The (20-1) surface of AgPtO2 (P2/m) was studied in r2SCAN (remark: perhaps lowered by a distortion), where its γ_surf equals 0.9 J m-2.

The (1 0 0) facet of orthorhombic Sr2GeSe4 (Ama2, #40) was studied in r2SCAN, where its γ_surf equals 0.4 J m-2.

The (0 0 1) facet of tetragonal Mg2Cd3TeS4 (I-4m2, #119) was studied in r2SCAN+rVV10, where its γ_surf equals 0.6 J m-2.

Within r2SCAN, the (01-14) facet of trigonal Sc3PtCu2 (P-3m1, #164) is found to have a γ_surf of 1.4 J m-2.

Within r2SCAN+rVV10, the (22-1) surface of CuCdGaS3 (Cc) is found to have a γ_surf of 0.7 J m-2.

Within r2SCAN, the (11-3) surface of SrLaNiRuO6 (Pc) is found to have a γ_surf of 1.4 J m-2.

Within r2SCAN, the (213) surface of Mo5SiB2 (I4/mcm) is found to have a γ_surf of 2.8 J m-2.

Within PBEsol, the (1 1 1) facet of pyrochlore samarium dititanate (remark: may be polar) is found to have a γ_surf of 1.2 J m-2.

Within r2SCAN, the (2 2 1) facet of L12 LiAu3 is found to have a γ_surf of 1.0 J m-2.

The (1 1 0) facet of tetragonal SrMg2Ga2N4 (P4/m, #83) was studied in r2SCAN, where its γ_surf equals 1.3 J m-2.

Within r2SCAN, the (1 0 2) facet of tetragonal MgHgZn2Se4 (I-42m, #121) is found to have a γ_surf of 0.4 J m-2.

Within r2SCAN, the (1 0 0) facet of tetragonal Sr2MgWO6 (strontium magnesium tungstate) (I4/m, #87) is found to have a γ_surf of 1.2 J m-2.

The (0001) surface of Zr2SnC MAX phase (P63/mmc) was studied in r2SCAN, where its γ_surf equals 1.9 J m-2.

Within r2SCAN, the (103) surface of Sc3Sb2Se (Immm) is found to have a γ_surf of 0.5 J m-2.

The (100) surface of Li4BaPd2 (P42/mnm) was studied in r2SCAN, where its γ_surf equals 0.6 J m-2.

Within r2SCAN+rVV10, the (112) surface of In4As3Te (I-42m) is found to have a γ_surf of 0.4 J m-2.

The (1 2 3) facet of orthorhombic Tb3Au3Ga8 (Immm, #71) was studied in r2SCAN, where its γ_surf equals 1.0 J m-2.

The (0 0 1) facet of monoclinic Tl5Hg2Te5 (C2/m, #12) was studied in r2SCAN+rVV10, where its γ_surf equals 0.3 J m-2.

Within r2SCAN, the (1 0 1) facet of tetragonal Si2BP (I-42d, #122) is found to have a γ_surf of 1.8 J m-2.

The (0001) surface of K2TeO3 (P-3) was studied in r2SCAN (remark: may be polar), where its γ_surf equals 0.6 J m-2.

Within r2SCAN, the (1 1 0) facet of tetragonal LaY5Cu4 (P4/m, #83) is found to have a γ_surf of 1.1 J m-2.

The (1 1 0) facet of tetragonal MgCd4O5 (I-4, #82) was studied in r2SCAN+rVV10, where its γ_surf equals 1.4 J m-2.

The (11-20) surface of Sr2Rh12Sn7 (P-6) was studied in PBEsol, where its γ_surf equals 1.5 J m-2.

The (2 2 -3) facet of monoclinic Cu3PSe3S (Cm, #8) was studied in r2SCAN (remark: may be polar), where its γ_surf equals 0.4 J m-2.